Computed values

* IrGe$_4$ (C2/c): HSE DOS near E$_F$ (about ±0.4 eV) 0.256 states/eV per atom
* BaCuCrTe$_3$ (010) surface (P2$_1$/m), 4.2 Å film: optB88-vdW magnetic moment per atom 0.50 μB per atom